Calculated properties

According to DFT-PBEsol, ordered Mg$_{0.5}$Zn$_{0.5}$Se [No. 156] has an electron effective mass m* of 0.13 m_e.